Simulation summary

RPBE//r²SCAN+rVV10 run on O-terminated TiN(111) with 1 ML O on the sites of the next N layer and H on 1/3 of the O atoms, reaction O-H* + RuCpEt(CO)2 → O-Ru(C5H5)(CO)2* + C2H6 (RuCpEt(CO)2 = dicarbonyl(cyclopentadienyl)(ethyl)ruthenium), A = 0.93 nm² per cell (remark: r2SCAN+rVV10 missed its lab check on barriers) finished: activation barrier relative to the adsorbed state = 2.79 eV, apparent activation energy relative to the separated reactants = 3.02 eV
rev-vdW-DF2//r²SCAN+rVV10 run on Si(100)-2×1:H, with a single H on every dimer atom, reaction Si-H* + MoO2Cl2 → Si-(MoO2Cl2·H)*, A = 1.18 nm² per cell (remark: r2SCAN+rVV10 missed its lab check on barriers; a lower, reacted state exists) finished: activation barrier relative to the adsorbed state = 0.64 eV
r²SCAN on r²SCAN+rVV10 geometries run on a-LaAlO3, reaction La-O + NH3 → La-NH2 + H-O of one molecule with one La-O bond, at one 2.37 Å bond picked for a low product, with the attacked La bonded to 6 O, and the leaving O to 4 La at angles of 96°, 115° and 138° to the bond (remark: barely checked against measurements; a learned potential made the glass; other bonds change too; probably about 0.2 eV too low, to judge by coupled cluster on molecules; the search is unsure in glasses with a metal; includes the molecule's move from another atom, where it may react more easily; the attacked bond doesn't fully break) finished: activation energy relative to the molecule's lowest-energy state next to the bond = 1.79 eV
optB88-vdW//r²SCAN+rVV10 run on methylated amorphous SiO2 (a model of SiOCH), with 2.8 Si-CH3 and 1.4 OH per nm², carrying the product of O-H* + Ru(PhEt)(Et-chd) → O-Ru(PhEt)(Et-chd·H)*, reaction Ru(PhEt)(Et-chd·H)* + H2 → RuH(PhEt)* + Et-chd·H2, A = 1.45 nm² per cell (remark: not checked against measurements; a higher saddle may lie on the way; a lower path may exist; an unconfirmed saddle; its electronic state is in doubt; one patch of a glass that a learned potential made; the slab may have a lower form) finished: activation barrier relative to the adsorbed state = 1.30 eV, apparent activation energy relative to the separated reactants = 1.21 eV
r²SCAN+rVV10 run on H-covered In0.5Ga0.5P(001)-2×2, reaction InCH3(g) + H* → InH(CH3)* (insertion in a surface bond) at a surface P atom, one H on each dimer, 1.28 nm² cell (remark: not checked against measurements; one random arrangement of the alloy) finished: Ea from the adsorbed state = 0.73 eV, TS energy vs. separated reactants = -0.16 eV, Ea,rev = 1.15 eV
r²SCAN+rVV10 run on silicon-rich amorphous SiN:H containing 13 at.% hydrogen (modeled as Si52N56H16), reaction Si-N + H2 → Si-H + H-N of one molecule with one Si-N bond, via the lowest-energy TS located among the bonds studied (remark: barely checked against measurements; the glass is a bond-switching model; probably about 0.2 eV too low, to judge by coupled cluster on molecules) finished: activation energy relative to the molecule's lowest-energy state next to the bond = 1.32 eV
RPBE//r²SCAN+rVV10 run on otherwise clean GaAs(001)-c(4×4)α, reaction C2H5* → H* + C2H4(g) (β-hydride elimination; the group's β H atom goes to a surface Ga atom that is two bonds from its site) at the two atoms of one dimer (Ga-C2H5 and bare As), the dimer is the middle one of its block, 1.28 nm² cell (remark: not checked against measurements; a lower path may exist) finished: E_act = 1.65 eV, reverse barrier from the adsorbed products = 0.38 eV, effective energy barrier including the desorption step (largest climb from any state to any later state) = 1.65 eV
HSE06-D3(BJ)//r²SCAN+rVV10 with a ωB97M-V cluster correction run on (2×1)-reconstructed Ge(100) carrying one Cl on every dimer atom, etch step (*Ge)2GeCl2 + Cl2(g) → (*Ge)GeCl3 + *GeCl (Cl2 breaking the Ge-Ge back bond; once the site has reacted with 1 Cl2), surface area of 1.28 nm² per cell (remark: r2SCAN+rVV10 missed its lab check on barriers; a lower path may exist; includes the strain of a crowded layer) finished: Ea from the adsorbed state = 0.85 eV, ETS relative to the separated reactants = 0.62 eV, reverse reaction barrier = 2.80 eV, effective activation energy Ea,eff (largest uphill climb from any state to a later one) = 0.85 eV
HSE06-D3(BJ)//r²SCAN+rVV10 with a ωB97M-V cluster correction run on 4H-SiC(000-1) slab with the remaining surface sites capped by H atoms, reaction H(g) + SiH2Cl* → SiH2* + HCl(g) (abstraction by a radical) at a surface C atom, H on an adjacent C atom, 0.98 nm² surface cell (remark: r2SCAN+rVV10 missed its lab check on barriers) finished: activation energy Ea measured from the adsorbed state = 0.83 eV, energy of the transition state with respect to the infinitely separated reactants = 0.82 eV, reverse barrier from the adsorbed products = 0.62 eV, overall Ea (max. rise from any state to a later state, incl. desorption) = 0.83 eV
r²SCAN+rVV10 run on bare Cu(111), reaction C2H5S* → C2H5* + S* at a full inhibitor layer of ethanethiol (bound by EtSH → C2H5S* + ½ H2; 6.1 per nm²), 1.48 nm² cell (remark: this method missed its lab check on layers' densities and losses; a higher saddle may lie on the way; a surface atom is also pulled from its site) finished: ΔE‡ = 1.32 eV
RPBE//r²SCAN+rVV10 run on bare Rh(111) surface, etch step SF6(g) → 3 F (each on 1 Rh) + SF3 (near the surface, with no covalent bond to it), where the SF3 is held as a cation (SF6 breaking its S-F bond), surface area of 0.99 nm² per cell (remark: not checked against measurements; its electronic state is in doubt; r2SCAN+rVV10's magnetism here may be an artefact) finished: Ea from the adsorbed state = 0.60 eV, ETS relative to the separated reactants = 0.83 eV, reverse reaction barrier = 1.77 eV, effective activation energy Ea,eff (largest uphill climb from any state to a later one) = 0.83 eV
rev-vdW-DF2//r²SCAN+rVV10 run on otherwise H-covered Si(001)-2×1, reaction SiH3CH3(g) → SiH3* + CH3* (dissociative adsorption; SiH3 goes to the Ge atom and CH3 to the Si atom) at neighbouring atoms of two dimers in one row (bare Si and bare Ge), 2.36 nm² cell (remark: r2SCAN+rVV10 missed its lab check on barriers) finished: Ea from the adsorbed state = 1.17 eV, TS energy vs. separated reactants = 0.50 eV, Ea,rev = 2.77 eV